We ran r2SCAN-L on FePdNi<sub>3</sub> in P-1 (remark: doubtful: it includes the strain energy of another functional's geometry) and found that its formation energy from the elements is -0.02 eV/atom.
We ran r²SCAN on CuSnSb in P3m1 and found that its formation energy from the elements is 0.12 eV/atom.
When Sc<sub>5</sub>GeSe<sub>5</sub> in C2/m is calculated with SG4 (remark: doubtful: it includes the strain energy of another functional's geometry), the formation energy from the elements is -1.58 eV/atom.
We ran HSE06 on Cr<sub>4</sub>Ru in I4/m (remark: doubtful: it includes the strain energy of another functional's geometry) and found that its formation energy from the elements is 0.90 eV/atom.
We ran r²SCAN on Sr<sub>3</sub>Mg<sub>3</sub>In<sub>8</sub> in Immm and found that its formation energy from the elements is -0.44 eV/atom.
We ran BEEF-vdW on Mg2NiSO3 in Amm2 and found that its formation energy from the elements is -1.72 eV/atom.
When LaYS<sub>2</sub> in R-3m is calculated with PET-MAD-S 1.6 (machine-learned potential), the formation energy from the elements is -2.38 eV/atom.
When LaZnAs<sub>2</sub> in P4/nmm is calculated with r²SCAN, the formation energy from the elements is -0.92 eV/atom.
We ran BEEF-vdW on GdYNb<sub>2</sub>O<sub>8</sub> in I-4m2 (remark: doubtful: it includes the strain energy of another functional's geometry) and found that its formation energy from the elements is -3.17 eV/atom.
We ran LDA on AlSiS<sub>3</sub> in P-31m and found that its formation energy from the elements is -0.93 eV/atom.
When ZrSnPtSe<sub>6</sub> in Cm is calculated with r2SCAN+rVV10, the formation energy from the elements is -0.79 eV/atom.
We ran LDA on ZnSnCSe in I2<sub>1</sub>2<sub>1</sub>2<sub>1</sub> (remark: doubtful: it includes the strain energy of another functional's geometry) and found that its formation energy from the elements is 0.30 eV/atom.